formula & symmetry & case & functional & remark & result & measured \\
\hline
α-ZrSi & Pnma & - & AM05 & - & density of states within about 0.2 eV of the Fermi level 0.255 states/eV per atom & - \\
α-Hg2MoO4 & C2/c & +2.4% uniaxial strain along [001] & DFT (LDA) & - & hole mass (harmonic mean over directions) 0.532 m_e & - \\
pyrophanite (MnTiO3) & R-3 & - & DFT-HSE06 & - & computed smallest direct gap 3.459 eV; largest spin moment on one atom 4.533 μB & ordered moment = 4.55 μB (I, for Mn, neutron diffraction) \\
monoclinic ScAl$_3$N$_4$ & Pm, No. 6 & - & MACE-MPA-0 (machine-learned potential) & - & volume 11.6 Å³ per atom & - \\
KBiSn2O6 & Amm2 & +1% uniaxial strain along [010] & SevenNet-0+D3(BJ) (machine-learned potential) & - & energy relative to the unstrained cell 0.770 meV/atom; uniaxial stress, positive in tension 1.778 GPa & - \\
orthorhombic In$_2$PAs & Pmn2$_1$, No. 31 & - & PBE0 & - & computed smallest direct gap 1.610 eV & - \\
NbSnSe$_4$ & - & atomically thin sheet, cell parameters taken from NbSnS$_4$ & RPBE & - & work function 5.12 eV & - \\
tetragonal HfZrO$_4$ & P$\bar{4}$m2, No. 115 & +3.6% equibiaxial strain in (001), other strain components zero & DFT-PBE & - & mean distance to the nearest neighbour 2.107 Å; shortest distance from Zr to its first shell of neighbours 2.110 Å; longest distance from Zr to its first shell of neighbours 2.110 Å & - \\
rhombohedral La$_2$FeAlO$_6$ & R$\bar{3}$, No. 148 & - & SevenNet-l3i5 (machine-learned potential) & - & elastic constant C44 68.92 GPa & - \\
monoclinic Li$_3$Mn$_5$Tl$_4$O$_{12}$ & C2/m, No. 12 & - & PBE+U & - & largest spin moment on one atom 4.580 μB & - \\
Sr2Mn14In3 & R-3 & - & DFT-PBE & - & lattice constant a 9.151 Å; lattice constant c 13.94 Å & - \\
hexagonal LaZn$_3$Si$_2$ & P6/mmm, No. 191 & - & PET-MAD-S 1.6 (machine-learned potential) & without LO-TO splitting & highest zone-center phonon frequency 314 cm⁻¹ & - \\
tetragonal Fe$_5$Co$_4$Ni & P4/mmm, No. 123 & - & EAM (force field) & - & bulk modulus 174 GPa & - \\
LiH4CoO4 & P-1 & - & rVV10 & doubtful & mean electron effective mass 1.08 electron masses & - \\
trigonal GeSi$_4$C$_4$Sn & P3m1, No. 156 & -1.6% (11$\bar{2}$0) biaxial strain & DFT (LDA) & - & density of states within about 0.2 eV of the Fermi level 0.131 states/eV per atom & - \\
hexagonal Ru$_5$Pt & P$\bar{6}$m2, No. 187 & - & DFT-PBEsol & - & lowest optical phonon at the zone centre (negative if imaginary) 72.61 cm⁻¹ & - \\